Calculated properties

When OH adsorbed on Si(111), with one CH3 on each top Si atom (coverage 0.87 per nm², intact) is calculated with r²SCAN+rVV10 (remark: a bond of the surface opens), the vacuum level shift on adsorption is -0.13 eV and the magnitude of the adsorbate's Hirshfeld spin moment is 0.08 μB.